5-atom Co cluster on bare hexagonal La$_{2}$O$_{3}$(0001), most stable configuration found, no reaction with the surface | r2SCAN+rVV10 (remark: this method missed its lab check) | island binding energy per atom with respect to well-separated adatoms (> 0 if bound): 1.32 eV | dissociation energy for loss of one atom as an isolated adatom: 1.75 eV | energy released per atom on forming the adsorbed cluster from free gas-phase atoms (positive if exothermic): 3.08 eV | fragmentation energy into adsorbed clusters of 3 and 2 atoms: 1.90 eV